| compound | space group | system | functional | surface energy [J/m2] |
|---|---|---|---|---|
| InAl4P5(211) | I-4 | - | r²SCAN | 1.19 |
| Ga2OF4 | P21/c | (20-1) surface | r²SCAN | 0.77 |
| SnPo | Fm-3m | (210) surface | r²SCAN+rVV10 | 0.38 |
| Sb4AsTe4(01-12) | P-3m1 | - | r²SCAN+rVV10 | 0.38 |